DFT results

Formula	System	Functional	Shortest Ni–B distance around Ni (×4) [Å]	Harmonic nickel–boron stretch constant for the 4 closest boron atoms [eV/Å²]	Shortest Ni–P distance around Ni (×6) [Å]	Harmonic nickel–phosphorus stretch constant for the 6 closest phosphorus atoms [eV/Å²]
c-boron phosphide	interstitial Ni atom, charge-neutral	PBEsol	2.04	6.7	2.32	3.0